First-principles data

Crystal  Symmetry  Functional  Result
Fe5Co2Pd3  P4/mmm  MACE-MPA-0 (machine-learned potential)  elastic constant C44 99.96 GPa
tetragonal TiMo₂  I4/mmm  EAM (force field)  elastic constant C44 103.5 GPa; Poisson's ratio (Hill average) 0.294; longitudinal speed of sound in a polycrystal 6.320 km/s; transverse speed of sound in a polycrystal 3.413 km/s; elastic Debye temperature 449.3 K